{"compound": "amorphous HfO₂ surface with an OH density of 6.7 nm⁻²", "system": "reaction HfCl4 → HfCl3* + Cl* at a full inhibitor layer of 1,2-ethanedithiol (bound by ethanedithiol + OH* → C2H5S2* + H2O; 3.3 per nm²), less one molecule per cell,, lateral cell area: 1.19 nm²", "method": "rev-vdW-DF2//r²SCAN+rVV10", "remark": "not checked against measurements; one patch of a glass that a learned potential made; the inhibitors move aside, over an unknown barrier; the top may be a constrained point on the way into the layer", "apparent activation energy relative to the separated reactants [eV]": -0.66, "ΔE‡ shift of the TS level by the inhibitor (inhibited − uninhibited, best site on each) [eV]": 1.10}